{"compound": "tetragonal lithium zinc chloride", "space_group": "I4/mmm", "method": "DFT (r2SCAN)", "net magnetic moment μ [μB per atom]": 0.0}